DFT results

With LDA, we obtain for the (010) surface of B4NP2As [Cm] (7.6 Å film) (remark: doubtful: it includes the strain energy of another functional's geometry) a surface energy of 0.60 J/m².
With WC, we obtain for the (10-10) facet of trigonal Zr2HfC3 [P-3m1, #164] (film thickness 11.4 Å) a density of states within about 0.2 eV of the Fermi level of 0.424 states/eV per atom.
With r²SCAN, we obtain for Ru substituting for Cd in stannite Cu2CdSiTe4 [I-42m] (1 in 4) a substitution energy of 2.42 eV.
Calculations on a neutral hafnium self-interstitial (Hf_i) in tetragonal TiZrHf2O8 [P-42m, #111] (24-atom supercell, referenced to the pure elements) with SevenNet-0 (machine-learned potential) yield a formation energy of 3.08 eV.
With MACE-MPA-0 (machine-learned potential), we obtain for the (11-20) facet of rhombohedral Cu5Co2 [R-3m, #166] (film thickness 3.7 Å) a surface energy of 1.82 J/m².
With DD-PBE0, we obtain for a substitutional sulfur impurity at the oxygen site (SO) (site 3 of 3) in monoclinic MoSr3O6 [P21/c, #14] (site fraction 1/24) a computed widest gap near the Fermi level of 3.775 eV and a computed gap between filled and empty levels of 3.775 eV.
With HSE06, we obtain for CaMg4Au2 [P42/mnm] a density of states within about 0.4 eV of the Fermi level of 0.353 states/eV per atom.
Calculations on tetragonal Mn3NbTi2 [P4/mmm, #123] with r²SCAN (remark: doubtful) yield a lattice constant a of 3.031 Å and a lattice constant c of 9.119 Å.
With rVV10, we obtain for a sheet of rhombohedral AlSiTe [R-3m, #166] (1L) an ionization energy of 5.13 eV.
With LDA (VWN), we obtain for a substitutional arsenic impurity at the silicon site (AsSi) in cubic Ir2Si [Fm-3m, #225] (site fraction 1/8) a density of states within about 0.4 eV of the Fermi level of 0.765 states/eV per atom.
With mBEEF, we obtain for the (11-20) surface of CaAg2Se2 [P-3m1] (4.3 Å film) an electron affinity of 3.52 eV.
Calculations on Au3Ag [I4/mmm] with r2SCAN+rVV10+SOC yield a density of states within about 0.4 eV of the Fermi level of 0.273 states/eV per atom.
Calculations on Sc substituting for Mo (site 2 of 2) in Zn3Mo2O9 [P21/m] (1 in 4) with PBEsol yield a net spin moment of the cell of 3 μB and a largest spin moment on one atom of 0.550 μB.
With r²SCAN, we obtain for a neutral La vacancy in Ca2LaTaN4 [Pmn21] (32-atom cell) a net spin moment of the cell of 3 μB and a largest spin moment on one atom of 0.528 μB.
Calculations on the (11-20) facet of trigonal Ti2WSiC4 [P3m1, #156] (film thickness 4.8 Å) with PBEsol yield an electron affinity of 3.92 eV.
Calculations on a neutral scandium monovacancy (VSc) in tetragonal AuFeSc2 [P4/mmm, #123] (32-atom supercell, referenced to the pure elements) with TM (remark: doubtful: it includes the strain energy of another functional's geometry) yield a formation energy of 3.52 eV.